Calculated properties

| crystal | space group | theory | remark | enthalpy of mixing ΔH_mix from the Pmmm end members SnGe2SiO8 and SnHf2SiO8 [meV atom⁻¹] |
|---|---|---|---|---|
| SnHfGeSiO8 | Pmmm, #47 | HSE06 | doubtful: it includes the strain energy of another functional's geometry | 62.45 |